Computed values

Task: estimate the r2SCAN+U+rVV10 result for pyrochroite manganese hydroxide.
Answer: elastic constant (C11) 135 GPa, elastic constant (C12) 57.9 GPa, elastic constant (C13) 25.7 GPa, elastic constant (C33) 70.7 GPa, elastic constant (C44) 27.2 GPa and elastic constant (C14) -3.7 GPa

Q: What does r2SCAN give for Hf₃IrCu₂Al₃ (P6̄2m, #189)?
A: The elastic constant (C11) is 241 GPa, the elastic constant (C12) is 96.1 GPa, the elastic constant (C13) is 122 GPa, the elastic constant (C33) is 218 GPa and the elastic constant (C44) is 112 GPa.

Q: What does r2SCAN give for CaAu₂Al₃ (C2/m, #12)?
A: The elastic constant (C44) is 47.0 GPa, the elastic constant (C55) is 33.4 GPa, the elastic constant (C66) is 42.7 GPa, the elastic constant (C15) is -2.2 GPa, the elastic constant (C25) is 5.1 GPa and the elastic constant (C35) is -3.1 GPa.

Task: estimate the r2SCAN result for MnRu₂ (C2/m, #12).
Answer: elastic constant (C46) 4.3 GPa

Q: What does r2SCAN+rVV10 give for Ba₂In₅P₅ (Pnma, #62)?
A: The elastic constant (C44) is 36.1 GPa, the elastic constant (C55) is 24.7 GPa and the elastic constant (C66) is 33.8 GPa.

Task: estimate the r2SCAN result for CoNiAs₂ (P3̄m1, #164).
Answer: elastic constant (C11) 229 GPa, elastic constant (C12) 124 GPa, elastic constant (C13) 104 GPa, elastic constant (C33) 250 GPa, elastic constant (C44) 77.2 GPa and elastic constant (C14) 0.5 GPa

Q: What does r2SCAN+U give for Ca₂TiVO₆ (P2₁/c, #14)?
A: The elastic constant (C46) is -1.8 GPa.

Q: What does r2SCAN give for Sc₂Cu (Pnma, #62)?
A: The elastic constant (C11) is 104 GPa, the elastic constant (C12) is 51.3 GPa, the elastic constant (C13) is 63.1 GPa, the elastic constant (C22) is 131 GPa, the elastic constant (C23) is 56.6 GPa and the elastic constant (C33) is 126 GPa.

Q: What does r2SCAN give for Ca₂Zn₃In (Cm, #8)?
A: The elastic constant (C44) is 32.9 GPa, the elastic constant (C55) is 28.7 GPa, the elastic constant (C66) is 31.6 GPa, the elastic constant (C15) is -0.4 GPa, the elastic constant (C25) is 11.6 GPa and the elastic constant (C35) is -2.5 GPa.

Task: estimate the r2SCAN result for Ti₃W (P2₁/m, #11).
Answer: elastic constant (C46) 22.4 GPa

Task: estimate the r2SCAN result for IrInGe (P4/nmm).
Answer: elastic constant (C11) 179 GPa, elastic constant (C12) 116 GPa, elastic constant (C13) 118 GPa, elastic constant (C33) 168 GPa, elastic constant (C44) 22.5 GPa and elastic constant (C66) 21.0 GPa

Q: What does r2SCAN give for CuIrO₄ (I4₁md, #109)?
A: The elastic constant (C11) is 416 GPa, the elastic constant (C12) is 44.4 GPa, the elastic constant (C13) is 164 GPa, the elastic constant (C33) is 402 GPa, the elastic constant (C44) is 94.9 GPa and the elastic constant (C66) is 24.4 GPa.

Task: estimate the r2SCAN result for Ti₃Ru₄Zn (P4/mmm, #123).
Answer: elastic constant (C11) 406 GPa, elastic constant (C12) 136 GPa, elastic constant (C13) 136 GPa, elastic constant (C33) 366 GPa, elastic constant (C44) 85.2 GPa and elastic constant (C66) 105 GPa

Q: What does r2SCAN+rVV10 give for Ag₂TeSeS₂ (Cc, #9)?
A: The elastic constant (C44) is 9.9 GPa, the elastic constant (C55) is 7.1 GPa, the elastic constant (C66) is 14.5 GPa, the elastic constant (C15) is -2.0 GPa, the elastic constant (C25) is -7.3 GPa and the elastic constant (C35) is -12.5 GPa.

Q: What does r2SCAN give for Ca₂Pd₄Ga₅ (Fmmm, #69)?
A: The elastic constant (C11) is 143 GPa, the elastic constant (C12) is 60.8 GPa, the elastic constant (C13) is 76.5 GPa, the elastic constant (C22) is 116 GPa, the elastic constant (C23) is 74.0 GPa and the elastic constant (C33) is 175 GPa.

Q: What does r2SCAN give for LaSc2Pt4Al (R-3m)?
A: The elastic constant (C11) is 177 GPa, the elastic constant (C12) is 95.5 GPa, the elastic constant (C13) is 89.3 GPa, the elastic constant (C33) is 110 GPa, the elastic constant (C44) is 34.5 GPa and the elastic constant (C14) is 4.4 GPa.

Q: What does r2SCAN give for La₃Rh₄In₂ (C2/m, #12) (remark: elastically unstable)?
A: The elastic constant (C11) is 104 GPa, the elastic constant (C12) is 75.0 GPa, the elastic constant (C13) is 83.7 GPa, the elastic constant (C22) is 129 GPa, the elastic constant (C23) is 75.9 GPa and the elastic constant (C33) is 120 GPa.

Task: estimate the r2SCAN result for Y₈C₄O₃ (C2/m, #12).
Answer: elastic constant (C11) 241 GPa, elastic constant (C12) 64.5 GPa, elastic constant (C13) 66.9 GPa, elastic constant (C22) 225 GPa, elastic constant (C23) 66.6 GPa and elastic constant (C33) 238 GPa

Task: estimate the r2SCAN result for SrBi₃CuS₆ (Pmc2₁, #26).
Answer: elastic constant (C11) 104 GPa, elastic constant (C12) 31.3 GPa, elastic constant (C13) 23.7 GPa, elastic constant (C22) 68.3 GPa, elastic constant (C23) 27.5 GPa and elastic constant (C33) 48.8 GPa

Task: estimate the r2SCAN result for Ti6CoAs2 (P-62m).
Answer: elastic constant (C11) 266 GPa, elastic constant (C12) 107 GPa, elastic constant (C13) 92.1 GPa, elastic constant (C33) 211 GPa and elastic constant (C44) 103 GPa

Q: What does r2SCAN give for Sc2FePdC (P4/mmm)?
A: The elastic constant (C11) is 245 GPa, the elastic constant (C12) is 62.3 GPa, the elastic constant (C13) is 53.3 GPa, the elastic constant (C33) is 321 GPa, the elastic constant (C44) is 42.2 GPa and the elastic constant (C66) is 53.5 GPa.

Task: estimate the r2SCAN result for MgAl4 (I4/m).
Answer: elastic constant (C16) -6.4 GPa

Task: estimate the r2SCAN result for La6PdSn2 (P-62m).
Answer: elastic constant (C11) 71.3 GPa, elastic constant (C12) 33.4 GPa, elastic constant (C13) 34.3 GPa, elastic constant (C33) 65.7 GPa and elastic constant (C44) 21.9 GPa

Q: What does r2SCAN give for TaNb₂W₈ (C2/m, #12)?
A: The elastic constant (C11) is 475 GPa, the elastic constant (C12) is 179 GPa, the elastic constant (C13) is 186 GPa, the elastic constant (C22) is 481 GPa, the elastic constant (C23) is 182 GPa and the elastic constant (C33) is 470 GPa.